[HSE06] LiI·H2O in Pmma, #51: calculated band gap = 4.78 eV
[HSE06] cubic perovskite TiBaO3: calculated band gap = 3.25 eV; vs experimental value: band gap = 3.41 eV (thermal gap from high-temperature equilibrium conductivity (above 600 C), conductivity minimum vs PO2)
[r2SCAN] PtAuSn2 in P-3m1: net moment = 0.00 μB/atom
[PBEsol, harmonic] ZnRh2H2 in I4/mmm, #139, element: H: lowest optical phonon at Γ (negative if imaginary) by PBEsol = -127 cm⁻¹, highest phonon at Γ without the LO shift by PBEsol = 914 cm⁻¹, lowest phonon among the waves that double the cell (negative if imaginary) by PBEsol = -153 cm⁻¹, top of the phonon spectrum by PBEsol = 960 cm⁻¹
[r2SCAN, for the best-conducting or the mean polarisation] ZrScN2 in R-3m, #166: energy of the lowest plasmon for the best-conducting or the mean polarisation = 2.38 eV
[PBEsol with the coupling to phonons] Al2CaLiSi2 in P6_3/mmc, #194: Sommerfeld coefficient γ = 4.42 mJ/(mol K²)
[r2SCAN] GaMn3C in Pm-3m, #221: spin polarisation of the current = 0.0 %, lowest plasma frequency of any direction = 2.30 eV, highest plasma frequency of any direction = 2.30 eV, resistivity times mean free path = 23.5 10⁻¹⁶ Ω m², resistivity times mean free path, along the best axis = 23.5 10⁻¹⁶ Ω m², resistivity times mean free path, along the worst axis = 23.5 10⁻¹⁶ Ω m²
[r2SCAN+rVV10, averaged at 300 K] CdMg2As2 in P3m1, #156: mean hole mass = 0.42 mₑ